DFT results

formula & symmetry & case & theory & remark & result \\
\hline
BaAl$_2$S$_4$ (barium thioaluminate) & Cccm & at 600 K & r²SCAN+rVV10 & - & frequency below which heat is carried (50%) 80 cm-1; frequency below which heat is carried (90%) 266 cm-1 \\
SnI2O6F2 & P21 & - & r²SCAN+rVV10 and r²SCAN & signs depend on the cell's orientation & piezoelectric strain coefficient (d14) 1.4 pC/N; piezoelectric strain coefficient (d16) -7.6 pC/N; piezoelectric strain coefficient (d21) 0.6 pC/N; piezoelectric strain coefficient (d22) 2.5 pC/N; piezoelectric strain coefficient (d23) -1.6 pC/N; piezoelectric strain coefficient (d25) 0.7 pC/N \\
MgSb$_2$S$_4$ & C2/m & - & r²SCAN+rVV10 & - & vibrational free energy (50 K) 35 meV/atom; vibrational free energy (100 K) 32 meV/atom; vibrational free energy (200 K) 14 meV/atom; vibrational free energy (298 K) -14 meV/atom; vibrational free energy (600 K) -142 meV/atom; vibrational free energy (1000 K) -370 meV/atom \\
Zn2GeSiN4 & P21 & - & r²SCAN & - & elastic constant (C46) -1.1 GPa \\